DFT results

dissociative electron ionisation of an isolated C$_2$F$_5$Br molecule into C$_2$F$_5$⁺, atomic bromine and 2 outgoing electrons, parent molecule: bromopentafluoroethane | CCSD(T)//ωB97X-D3(BJ) | thermodynamic energy threshold E$_{thr}$ at 0 K: 12.17 eV
amorphous InGaZnO$_4$ (6.9 OH/nm²), etch step *Ga + *OH + HBr(g) → *Ga-Br + H2O(g) (HBr turning OH into H2O, with its Br going to Ga), 1.16 nm² surface cell | r²SCAN+rVV10 (remark: one patch of a glass that a learned potential made; the surface is metastable, as it has a lower form) | length of the newly formed Ga-Br bond in the product: 2.29 Å
an interstitial O2 molecule in amorphous In-Ga-Zn oxide (In:Ga:Zn = 5:1:3), mean over sites beside voids | DD-PBE0 (remark: a learned potential made the glass; not checked against measurements, and a related check on crystals missed; the sites that gave a value needn't be typical) | U_eff: 0.42 eV
MeOH adsorbed on bare TiN(111), ending in Ti, coverage 1.08 per nm², reacted: split into CH3 (on Ti) and OH (on Ti), 1 C-O bond opened | RPBE (remark: the same calculation in r2SCAN+rVV10 missed its lab check; the slab's magnetism is unchecked; other products may be lower) | energy of reactive adsorption from the gas phase, negative for exothermic adsorption: -3.72 eV
α-alumina, pair made of the Al vacancy and N at the O position, charge -1, spin 1/2, about C1 symmetry, nucleus: N with 1 O at 1.42 Å and 2 Al at 2.00 to 2.01 Å, part of the defect and with the most spin | HSE06 | ¹⁴N isotropic hyperfine coupling constant: 45.2 MHz | ¹⁴N dipolar HFCC A$_{dip}$ (A∥ = A$_{iso}$ + 2A_dip): 43.7 MHz | ¹⁴N nuclear quadrupole coupling constant: -7.43 MHz | η: 0.64 | Voronoi atomic spin population ρ: 0.836 electrons | l = 0 projected spin population in the atom's PAW sphere: 0.027 electrons
Cu (Fm-3m), Ti on Cu's site at the coherent twin boundary on (111) | RPBE on r²SCAN geometries (remark: not checked against measurements) | E$_{seg}$ at the site nearest the fault plane, negative for binding: 0.024 eV | minimum segregation energy among sites near the fault, negative if attractive: -0.008 eV
the aqueous cleavage of the Hf-N bond of Hf(OH)3-NHHf(OH)3 (a cluster model of the oxidised surface of a nitride of Hf) by F⁻, 3 further explicit waters, etchant at 1 mol/L, a path on which the metal first binds the new group | ωB97M-V/C-PCM//B3LYP-D4 (remark: this method missed its lab check; includes the metal's uptake of water; the metal may hold too few waters; forms with a further bridge, which can be much lower, were left out) | ΔG of the reactant complex vs. separated reactants (25 °C): -169.6 kJ mol⁻¹ | free energy of TS1 (Hf–F formation with H transfer) relative to the isolated reactants at 25 °C: -170.8 kJ mol⁻¹ | intermediate free energy referenced to the free reactants (bond not yet broken, entering group other than water bonded to the metal, 25 °C): -254.3 kJ mol⁻¹ | ΔG(isolated reactants → transition state 2) for cleavage of the Hf–N bond at 25 °C: -156.6 kJ mol⁻¹ | Gibbs free energy change from the separated reactants to the product complex at 25 °C: -267.9 kJ mol⁻¹
SnF4(001), reaction Sn* + 4 F* + 3 Hacac(g) → Sn vacancy + SnF(acac)3(g) + 3 HF(g) at a top Sn atom (originally bonded to 6 F), 1.65 nm² cell | r²SCAN+rVV10 (remark: this method missed its lab check on which materials etch) | overall energy of reaction per atom etched: 4.20 eV
gaseous TaOI2, name: diiodooxotantalum | binary-encounter-Bethe (BEB) theory on Hartree-Fock orbitals with an ωB97M-V threshold (remark: not checked against measurements; Hartree-Fock's electronic state may differ from DFT's) | electron-impact TICS at 70 eV: 14.9 Å² | electron-impact TICS at 100 eV: 14.0 Å² | electron-impact TICS at 200 eV: 10.7 Å² | electron-impact TICS at 500 eV: 6.09 Å² | electron-impact TICS at 1000 eV: 3.66 Å²
gas-phase dissociative electron attachment e⁻ + TiCl3(StBu) → TiCl2(StBu)⁻ + Cl | ωB97M-V//ωB97X-D3(BJ) (remark: not checked against measurements; far from the other functionals) | thermodynamic energy threshold E$_{thr}$ at 0 K: 1.83 eV
LiIr (P-6m2) | RPBE + Boltzmann transport with electron-phonon scattering (remark: the same calculation in r2SCAN missed its lab check on Hall coefficients for a constant mean free path; so anisotropic that a polycrystal's value can lie far from the mean; may not be converged) | ordinary Hall effect (OHE) coefficient in a weak a-axis magnetic field at 295 K (negative for electrons): 2.31 ×10⁻¹⁰ m³/C | weak-field ordinary Hall constant at 295 K for a c-axis field (positive if hole-like): 2.35 ×10⁻¹⁰ m³/C | ordinary Hall coefficient R$_0$ in the weak-field limit at 295 K, averaged over directions (negative for electron-like carriers): 2.32 ×10⁻¹⁰ m³/C
dissociation of adsorbed CH$_2$CCH into adsorbed CH$_2$C and CH on Ni/Si-terminated NiSi(010) (lattice parameters b < a < c) | r²SCAN+rVV10//rev-vdW-DF2 (remark: the same calculation in rev-vdW-DF2 missed its lab check) | E$_a$ from the adsorbed reactant: 1.89 eV